Task: estimate the optB88-vdW result for trigonal PtSn2SSe5 in P3m1 (at 6 gigapascals).
Answer: calculated band gap Eg 0.00 eV